{"formula": "NaSbS2", "case": "(001) film, about 11 Å thick", "xc": "BEEF-vdW", "IP [eV]": 4.86}
{"formula": "intermetallic TaNb8", "case": "(100) slab, thickness ~10 Å, V replacing the outermost Nb atoms", "xc": "hybrid DFT (HSE06)", "calculated bandgap energy [eV]": 0.00}
{"formula": "GeLi2MgS4", "sg": "I-4", "case": "point defect Sb_Ge, 1-in-5 replacement", "xc": "r²SCAN+D3(BJ)-ATM", "total spin magnetic moment of the cell [Bohr magnetons]": 1, "maximum local spin moment [Bohr magnetons]": 0.151}
{"formula": "intermetallic Y2MnGa3(10-10) surface", "sg": "P63/mmc", "case": "4.8 Å thick film", "xc": "hybrid DFT (HSE06)", "electron work function [eV]": 3.09}
{"formula": "calcium palladium antimonide Ca2Pd3Sb2", "sg": "C2/m", "case": "(100) facet, 9.9 Å thick film", "xc": "MS-PBEl", "DOS near EF (about ±0.2 eV) [states/eV per atom]": 0.484}
{"formula": "intermetallic Fe2CoPt3", "sg": "P2/m", "xc": "DFT (r2SCAN)", "E_f [eV per atom]": -0.29}
{"formula": "zirconium aluminum nitride Zr6AlN", "sg": "R-3", "case": "(11-20) facet, 4.2 Å thick film", "xc": "DFT (r2SCAN)", "mean NN distance [Å]": 2.286, "film thickness t from the outermost nuclear positions [Å]": 3.146, "shortest nearest-neighbor distance [Å]": 2.103}
{"formula": "HfNbN2", "sg": "Pbcm", "case": "(100) surface, 12.2 Å film", "xc": "DFT-PBEsol", "calculated bandgap energy [eV]": 0.00}